orthorhombic Co5MgSc12 [Immm] by r2SCAN (remark: the magnetic order is undecided) → largest atomic magnetic moment 1.33 Bohr magnetons, magnetisation μ0M 0.00 T, absolute DOS spin polarization at EF 0.00 %, energy gain of the FM state over the most stable alternative spin configuration -2 meV per magnetic atom